First-principles data

We ran PBEsol on Cu1 N2 Rb1 Ti1 (P-4m2) and found that its theoretical band gap is 0.83 eV.